r²SCAN predicts that a (001) film of MgPd2As (about 8 Å thick (on the ordered crystal's own axes), with Zn for the outermost Mg) has a DOS within ~0.2 eV of E_F of 0.450 states/eV per atom. PBEsol predicts that a V_Hf× center in ordered Hf₂Sn₀.₅Ge₀.₅ [P4/mcc] (24-atom supercell, referenced to the pure elements) has a ΔE_f of 3.73 eV. PBEsol predicts that a Hf_Ir× center in HfZrMoIr [F4̄3m] (simulation box of 32 atoms) has a DOS within ~0.4 eV of E_F of 0.651 states/eV per atom. PBEsol gives a Zr_Cr× center in C15 ZrCr₂ (Cr-rich case, periodic cell with 24 atoms) a ΔE_f of 1.42 eV. PBEsol gives a (110)-oriented slab of Fe₄Ir (~9 Å thick ({310} of the parent cubic lattice), outermost Fe replaced by Mn) an average nearest-neighbor distance of 2.468 angstrom, a separation of the outermost nuclei along the surface normal of 8.388 angstrom and a nearest-neighbour separation between a substitutional atom and the host film of 2.516 angstrom. LDA gives a (112̄0) slab of ZnSn₂Bi [R3m] (film 8.7 angstroms in thickness) (remark: doubtful) a DOS within ~0.2 eV of E_F of 0.438 states/eV per atom. PBEsol predicts that EuPtGe [P2₁3] has an E_f of -0.94 eV/atom. N12 gives Ca substituting for Mg in MgLaCuZn [F-43m] (1 in 8) a DOS within ~0.4 eV of E_F of 0.621 states/eV per atom. PBEsol predicts that Lu₂Si₂O₇ [P2₁/c] has an elastic Debye temperature θ_D of 477.1 K. LDA gives GeBi2Se4 [R-3m] a CBM effective mass of 0.15 m_e. r²SCAN gives a Si_P center (site 2 of 2) in B₇N₅P₂ [R3m] (x_Si = 12.5%) (remark: doubtful: the k-mesh, or the interpolation on it, may be too coarse) a DOS within ~0.4 eV of E_F of 0.069 states/eV per atom. HSE06 gives a S_O center (3-fold site) in RbLiZnO₂ [C2/m] (x_S = 8.33%) a computed maximum bandgap in the neighbourhood of the Fermi energy of 3.731 eV and a computed E_gap (HOMO-LUMO) of 3.731 eV.